First-principles data

amorphous phase of MgSiO3, reaction Mg-O + NH3 → Mg-NH2 + H-O of one molecule with one Mg-O bond, single typical site, bond length 2.09 Å, first shell of target Mg: 5 O, of leaving O: 1 Si and 3 Mg, angles to the bond at O: 91°, 95°, 104° by rev-vdW-DF2 on r2SCAN+rVV10 geometries (remark: not checked against measurements; a learned potential made the glass; other bonds change too; the search is unsure in glasses with a metal) => energy of the molecule beside the bond before it reacts (relative to the free gas and the empty glass) 1.94 eV